DFT results

Compound	System	Functional	Electronic DOS in a window of about ±0.4 eV centered on the Fermi energy [states/eV per atom]
YCBr	2D slab	PBEsol	0.236